We ran r2SCAN+SOC on cubic lead germanide PbGe (space group F$\bar{4}$3m) (lattice fixed to that of SnGe) and found that its electronic density of states near the Fermi level (within about 0.2 eV) is 0.088 states/eV per atom. We ran PBEsol on Co2HfSi2 (space group I4/mmm) and found that its electronic density of states near the Fermi level (within about 0.2 eV) is 0.512 states/eV per atom, its Voigt–Reuss–Hill shear modulus is 114.5 GPa, its VRH Young's modulus is 290.1 GPa, its elastic tensor component C$_{11}$ is 327.3 GPa, its elastic tensor component C$_{12}$ is 141.4 GPa and its elastic tensor component C$_{13}$ is 142.3 GPa. When tetragonal BaNi$_{2}$As$_{2}$ (space group I4/mmm) is calculated with PBEsol, the electronic density of states near the Fermi level (within about 0.2 eV) is 0.752 states/eV per atom. When A15 V3Pt (space group Pm-3n) is calculated with LDA, the electronic density of states near the Fermi level (within about 0.2 eV) is 1.381 states/eV per atom. When HfRuPdSi2 (space group I-4m2) is calculated with PBE, the electronic density of states near the Fermi level (within about 0.2 eV) is 0.411 states/eV per atom. We ran optB86b-vdW on tetragonal Ta-Rh-Al compound Ta$_{2}$RhAl$_{5}$ (space group P4/mmm) and found that its electronic density of states near the Fermi level (within about 0.2 eV) is 0.586 states/eV per atom. When hexagonal zirconium telluride ZrTe (space group P$\bar{6}$m2) (+2.4% [0001] uniaxial strain) is calculated with r2SCAN (remark: doubtful), the electronic density of states near the Fermi level (within about 0.2 eV) is 0.131 states/eV per atom. When tetragonal titanium antimonide TiSb$_{2}$ (space group I4/mcm) is calculated with r2SCAN (remark: doubtful), the electronic density of states near the Fermi level (within about 0.2 eV) is 0.226 states/eV per atom. We ran LDA on cubic Cr-Sn compound Cr$_{3}$Sn (space group Pm$\bar{3}$n) and found that its electronic density of states near the Fermi level (within about 0.2 eV) is 0.891 states/eV per atom. We ran PBEsol on L10 TiAl and found that its electronic density of states near the Fermi level (within about 0.2 eV) is 0.896 states/eV per atom, its ⟨v$_{F}$⟩ is 3.742 10⁵ m/s, its orientationally averaged unscreened plasma frequency is 4.933 eV, its ħω_p,ab is 5.103 eV, its c-axis unscreened plasma energy is 4.573 eV and its ⟨ρλ⟩ (orientational average) is 8.627 10⁻¹⁶ Ω m². We ran PBEsol on rhombohedral Ca-Ga compound CaGa$_{2}$ (space group R$\bar{3}$m) and found that its electronic density of states near the Fermi level (within about 0.2 eV) is 0.499 states/eV per atom, its ⟨v$_{F}$⟩ is 6.795 10⁵ m/s, its orientationally averaged unscreened plasma frequency is 5.731 eV, its c-axis unscreened plasma energy is 4.015 eV, its ⟨ρλ⟩ (orientational average) is 12.83 10⁻¹⁶ Ω m² and its basal-plane ρλ is 10.50 10⁻¹⁶ Ω m². When Zr3NbN4 (space group Pm-3m) (on the lattice of Ti3NbN4) is calculated with PBE, the electronic density of states near the Fermi level (within about 0.2 eV) is 0.333 states/eV per atom. We ran PBE on rhombohedral hafnium niobium carbide HfNbC$_{2}$ (space group R$\bar{3}$m) and found that its electronic density of states near the Fermi level (within about 0.2 eV) is 0.316 states/eV per atom and its ⟨v$_{F}$⟩ is 6.414 10⁵ m/s. We ran PBEsol on trigonal indium aluminum arsenide In$_{2}$AlAs$_{3}$ (space group P$\bar{3}$m1) and found that its electronic density of states near the Fermi level (within about 0.2 eV) is 0.498 states/eV per atom, its Voigt–Reuss–Hill shear modulus is 24.44 GPa, its VRH Young's modulus is 66.23 GPa, its elastic tensor component C$_{11}$ is 109.2 GPa, its elastic tensor component C$_{12}$ is 55.16 GPa and its elastic tensor component C$_{13}$ is 64.83 GPa. We ran PBE on Nb and found that its electronic density of states near the Fermi level (within about 0.2 eV) is 1.541 states/eV per atom and its ⟨v$_{F}$⟩ is 5.523 10⁵ m/s. We ran PBEsol on cubic Laves phase SrPd$_{2}$ (space group Fd$\bar{3}$m) and found that its electronic density of states near the Fermi level (within about 0.2 eV) is 0.486 states/eV per atom, its orientationally averaged unscreened plasma frequency is 2.990 eV and its ⟨ρλ⟩ (orientational average) is 22.87 10⁻¹⁶ Ω m².